Computed values

formula; symmetry; system; theory; remark; change in defect formation energy at -2% biaxial strain in the (001) plane for charge state +1, with the Fermi level at the VBM [meV]
alpha-Al2O3; R-3c; Ge on Al's site next to interstitial O, in its lowest form at each charge; DFT-HSE06; "the pair may not be bound; it may have changed its form; not checked against measurements"; 386